Compound, Symmetry, Method, Result
ScYSr2Se4, P2/m, r2SCAN+rVV10, worst-axis resistivity scaling figure of merit ρ0 × λ 26.8 ×10⁻¹⁶ Ω m²
AlAg3, R3, r2SCAN meta-GGA, worst-axis resistivity scaling figure of merit ρ0 × λ 29.2 ×10⁻¹⁶ Ω m²
PtRh8Y3, R-3m, r2SCAN meta-GGA, worst-axis resistivity scaling figure of merit ρ0 × λ 18.3 ×10⁻¹⁶ Ω m²
BiZr2, I4/mmm, r2SCAN meta-GGA, worst-axis resistivity scaling figure of merit ρ0 × λ 32.4 ×10⁻¹⁶ Ω m²
Mo4VTi3, Immm, r2SCAN meta-GGA, worst-axis resistivity scaling figure of merit ρ0 × λ 7.56 ×10⁻¹⁶ Ω m²
Sn4Au3PdSr2, P-4m2, r2SCAN meta-GGA, worst-axis resistivity scaling figure of merit ρ0 × λ 25.8 ×10⁻¹⁶ Ω m²
SnIn2AuBa, I4mm, r2SCAN meta-GGA, worst-axis resistivity scaling figure of merit ρ0 × λ 37.5 ×10⁻¹⁶ Ω m²
In2Co3Ge2, C2/m, r2SCAN meta-GGA, worst-axis resistivity scaling figure of merit ρ0 × λ 35.0 ×10⁻¹⁶ Ω m²
Ca2Mg3Ga2, C2/m, r2SCAN meta-GGA, worst-axis resistivity scaling figure of merit ρ0 × λ 22.5 ×10⁻¹⁶ Ω m²
Ga4Cu2Zr3, C2/m, r2SCAN meta-GGA, worst-axis resistivity scaling figure of merit ρ0 × λ 25.1 ×10⁻¹⁶ Ω m²
Ca2MgPt3, R-3m, r2SCAN meta-GGA, worst-axis resistivity scaling figure of merit ρ0 × λ 19.6 ×10⁻¹⁶ Ω m²
In7CuLa2, P4mm, r2SCAN meta-GGA, worst-axis resistivity scaling figure of merit ρ0 × λ 56.8 ×10⁻¹⁶ Ω m²
Zn2AuBa8, C2/m, r2SCAN meta-GGA, worst-axis resistivity scaling figure of merit ρ0 × λ 77.3 ×10⁻¹⁶ Ω m²; spin polarisation of the current -8 %
TiHf2N2, Pnma, r2SCAN meta-GGA, worst-axis resistivity scaling figure of merit ρ0 × λ 29.4 ×10⁻¹⁶ Ω m²
MoW4V4, I4/mmm, r2SCAN meta-GGA, worst-axis resistivity scaling figure of merit ρ0 × λ 8.80 ×10⁻¹⁶ Ω m²
Ca2Mg2Zn, Cmc21, r2SCAN meta-GGA, worst-axis resistivity scaling figure of merit ρ0 × λ 46.4 ×10⁻¹⁶ Ω m²
Ga3Sr8N8, C2/m, r2SCAN meta-GGA, worst-axis resistivity scaling figure of merit ρ0 × λ 280 ×10⁻¹⁶ Ω m²; spin polarisation of the current -38 %
AgZr8, I4/mmm, r2SCAN meta-GGA, worst-axis resistivity scaling figure of merit ρ0 × λ 17.2 ×10⁻¹⁶ Ω m²
SnAu6AgBa2, C2/m, r2SCAN meta-GGA, worst-axis resistivity scaling figure of merit ρ0 × λ 58.6 ×10⁻¹⁶ Ω m²
La4S3, R-3m, r2SCAN+rVV10, worst-axis resistivity scaling figure of merit ρ0 × λ 200 ×10⁻¹⁶ Ω m²
Ir5Nb, Cmmm, r2SCAN meta-GGA, worst-axis resistivity scaling figure of merit ρ0 × λ 14.8 ×10⁻¹⁶ Ω m²
Ga4Y3, Cmcm, r2SCAN meta-GGA, worst-axis resistivity scaling figure of merit ρ0 × λ 46.0 ×10⁻¹⁶ Ω m²
MoNi9Ge2, P4/mmm, r2SCAN meta-GGA, worst-axis resistivity scaling figure of merit ρ0 × λ 30.8 ×10⁻¹⁶ Ω m²
GaNiV2, P4/mmm, r2SCAN meta-GGA, worst-axis resistivity scaling figure of merit ρ0 × λ 12.4 ×10⁻¹⁶ Ω m²